{"formula": "BaTeS3", "sg": "No. 62", "xc": "r2SCAN meta-GGA", "ε_elec from r2SCAN": 5.93}